PbSr2 in Fm-3m, cubic | r2SCAN meta-GGA (remark: without LO-TO splitting) | maximum zone-center phonon frequency (no LO-TO splitting) 111 cm⁻¹
NaZn2GaO4 in I-42m, +2% biaxial strain in the (110) plane, other dimensions held | DFT (PBEsol) | total (electronic + ionic) dielectric constant 8.7
TiPtIn in P63/mmc | r2SCAN meta-GGA | cell volume per atom 17.3 Å³ per atom
AgCu4 in C2/m, monoclinic | HSE06 hybrid DFT | electronic density of states near the Fermi level (within about 0.4 eV) 0.239 states/eV per atom | highest Γ-point phonon frequency of the simulation cell 226.4 cm⁻¹
Al2GaP2As in P3m1, trigonal | GW (G0W0@HSE06) | computed lowest direct band-gap energy E_dir 2.904 eV
PdPtSi4 in P4/mmm, tetragonal | AM05 | computed band gap 0.00 eV
Ti3ZrS8 in R-3m, rhombohedral, at 3 GPa | HSE06 hybrid DFT | computed lowest direct band-gap energy E_dir 0.226 eV
SnK2H6 in Fm-3m, cubic | r2SCAN meta-GGA | ΔEf -0.05 eV/atom
InNaMg2Se4 in Cm, monoclinic | HSE06 hybrid DFT | ΔEf -1.14 eV/atom
Mo3Ti in Cmcm, orthorhombic | r2SCAN meta-GGA | cell volume per atom 15.6 Å³ per atom
K2SF6 in Fm-3m, cubic | r2SCAN meta-GGA | ΔEf -2.24 eV/atom
CdZn3O4 in R3m | Hartree-Fock (remark: without LO-TO splitting) | maximum zone-center phonon frequency (no LO-TO splitting) 638 cm⁻¹